* Ga2Te4S (C2/m): HSE06+D3(BJ) (remark: doubtful: the cell and its end members may not have kept one structure) energy of mixing from Ga2Te5 and Ga2S5 in the C2/m structure 125.0 meV/atom